* SrMgZn (space group #129), (100) face, 9.0 Å film: N12 workfunction 2.63 eV